Simulation summary

Task: estimate the r²SCAN result for RhCu3Be4 [#229].
Answer: net magnetization 0.00 μB per atom

Task: estimate the r2SCAN+rVV10 result for GeSiS4 [#115].
Answer: net magnetization 0.00 μB per atom

Task: estimate the r²SCAN result for Na2MgNb4O8 [#10].
Answer: net magnetization 0.00 μB per atom

Q: What does vdW-DF-cx give for platinum disulphide [#10]?
A: The net magnetization is 0.00 μB per atom.

Task: estimate the r²SCAN result for SrLaVO5 [#14].
Answer: net magnetization 0.00 μB per atom

Q: What does r²SCAN give for CaTaN2 [#166]?
A: The net magnetization is 0.00 μB per atom.

Q: What does r²SCAN give for Y3In3Sb2O14 [#12]?
A: The net magnetization is 0.00 μB per atom.

Q: What does r2SCAN+rVV10 give for Sc4HO2 [#111] (remark: the magnetic order is undecided)?
A: The net magnetization is 0.12 μB per atom.

Task: estimate the r2SCAN+U result for CsMo3O8 [P-3m1].
Answer: net magnetization 0.00 μB per atom

Task: estimate the r²SCAN result for Ti2TlC [P63/mmc].
Answer: net magnetization 0.00 μB per atom

Task: estimate the r²SCAN result for NaDy3Mn4B16 [#6] (remark: 4f moments left out).
Answer: net magnetization 0.00 μB per atom

Task: estimate the r²SCAN result for TaCoNiB2 [#119].
Answer: net magnetization 0.00 μB per atom